Calculated properties

Crystal & System & Theory & Remark & Result \\
\hline
amorphous phase of In-Ga-Zn-O with 2:3:1 cation stoichiometry & H on metal at interstitial H (charge -1) & LAK on r2SCAN geometries & such values missed their lab check, which had only other elements; a learned potential made the glass; some sites aren't minima in HSE06; some sites include a lasting rearrangement of the glass; most sites probably have a lower form & ²H C_Q magnitude (mean of 32 sites) 0.064 MHz; lower end of the range of ²H C_Q magnitudes at 32 sites 0.029 MHz; maximum magnitude of the ²H quadrupolar coupling constant C_Q over 32 sites 0.100 MHz; SD (1σ) of abs(C_Q) for ²H over 32 sites 0.019 MHz; average of abs(C_Q) for hydrogen-2 over the 3 sites where it is bound to 1 Ga 0.083 MHz; mean absolute value of C_Q(H-2) over the 5 sites bonded to 1 Ga plus 1 Zn 0.077 MHz \\
amorphous phase of In-Ga-Zn-O with 2:1:1 cation stoichiometry & H on metal at an O vacancy holding one H (charge +1) & LAK on r2SCAN geometries & such values missed their lab check, which had only other elements; a learned potential made the glass; some sites include a lasting rearrangement of the glass & ²H C_Q magnitude (mean of 24 sites) 0.054 MHz; lower end of the range of ²H C_Q magnitudes at 24 sites 0.022 MHz; maximum magnitude of the ²H quadrupolar coupling constant C_Q over 24 sites 0.086 MHz; SD (1σ) of abs(C_Q) for ²H over 24 sites 0.018 MHz; average of abs(C_Q) for hydrogen-2 over the 4 sites where it is bound to 2 In 0.050 MHz \\
amorphous phase of In-Ga-Zn-O with 1:3:2 cation stoichiometry & H on metal at an O vacancy holding one H (charge -1; with two electrons trapped on metals) & HSE06 on r2SCAN geometries & such values missed their lab check, which had only other elements; a learned potential made the glass; some sites may ionize in a larger cell; some sites aren't minima in HSE06; some sites include a lasting rearrangement of the glass; most sites are probably less stable than at charge +1 & mean absolute value of C_Q(H-2) over the 3 sites bonded to 1 In plus 1 Ga 0.064 MHz; mean absolute value of C_Q(H-2) over the 3 sites bonded to 1 In plus 1 Zn 0.050 MHz \\
amorphous phase of In-Ga-Zn-O with 3:2:1 cation stoichiometry & H on metal at an O vacancy holding one H (charge -1; with two electrons trapped on metals) & LAK on r2SCAN geometries & such values missed their lab check, which had only other elements; a learned potential made the glass; most sites may ionize in a larger cell; some sites include a lasting rearrangement of the glass; most sites are probably less stable than at charge +1 & ²H C_Q magnitude (mean of 32 sites) 0.066 MHz; lower end of the range of ²H C_Q magnitudes at 32 sites 0.024 MHz; maximum magnitude of the ²H quadrupolar coupling constant C_Q over 32 sites 0.106 MHz; SD (1σ) of abs(C_Q) for ²H over 32 sites 0.017 MHz; average of abs(C_Q) for hydrogen-2 over the 3 sites where it is bound to 2 Ga 0.071 MHz; mean absolute value of C_Q(H-2) over the 7 sites bonded to 1 Ga plus 1 Zn 0.079 MHz \\